| crystal | system | method | remark | result |
|---|---|---|---|---|
| atomic I adsorbed on Si-terminated tetragonal MoSi2(112) precovered with 3.6 (Cp) per nm² | slab area 1.65 × 10⁻¹⁴ cm² per cell | rev-vdW-DF2 | the search may have missed a lower arrangement of the layer | smallest bond length between I of the adsorbate and Si of the surface 2.58 angstrom |
| atomic I adsorbed on Si-terminated Mo3Si(110) precovered with 7.4 Br per nm² | 1.35 nm² cell | rev-vdW-DF2 | the layer rearranges into a higher form than its reference, and a lower one may exist | smallest bond length between I of the adsorbate and Si of the surface 2.60 angstrom; smallest bond length between I of the adsorbate and Mo of the surface 2.89 angstrom |